Simulation summary

Within r2SCAN+rVV10, K3NbSe4 in Pnma, orthorhombic is found to have an energy of formation of -1.31 eV per atom.